Computed values

| Formula | Symmetry | System | Theory | Theoretical energy band gap [eV] | lab value |
|---|---|---|---|---|---|
| Ag3PO4 | I-42m | - | HSE | 1.71 | - |
| ZrTi3S8 | R-3m | 6 GPa | GFN1-xTB (tight binding) | 0.00 | - |
| IrGaS | Pmn21 | - | r²SCAN | 0.84 | - |
| RbNa2LaI6 | R3 | - | DD-RSH-CAM | 5.87 | - |
| AuSn2 | Pnnm | - | HSE | 0.00 | AuSn2 (Pbca): band gap 0 eV (a metal, no gap) |
| Li5Ni | P-62m | cell parameters taken from Li5Pd | HISS+SOC | 0.00 | - |
| AlB3P4 | Cm | (010) biaxial strain, ε∥ = +1.6%, ε⊥ = 0 | HSE | 1.17 | - |
| PtN2O2 | R-3m | at 3 GPa | HSE | 3.40 | - |